First-principles data

At the DFT (r2SCAN) level, the (101) surface plane of NaLiO [Pnma] shows a specific surface energy of 0.68 J/m².

According to r2SCAN+rVV10, Cd₃SnTe₅ [P1] has an incompressibility of 29 GPa.